Crystal  Symmetry  Theory  Result
cubic CaVO3  Pm-3m  r2SCAN+rVV10  volume 11 Å³ per atom
Ru9O10  P-1  HSE06  density of states within about 0.4 eV of the Fermi level 0.298 states/eV per atom